Co3NbO8 in Cc by r2SCAN+U → theoretical direct-gap volume deformation potential aV 0.32 eV, d ln μ/d ln V of the magnetic moment μ 2.16, hydrostatic bulk modulus 140 GPa
CrSnF4 in C2/c by r2SCAN+U → theoretical direct-gap volume deformation potential aV 0.67 eV, d ln μ/d ln V of the magnetic moment μ 0.03, hydrostatic bulk modulus 62.1 GPa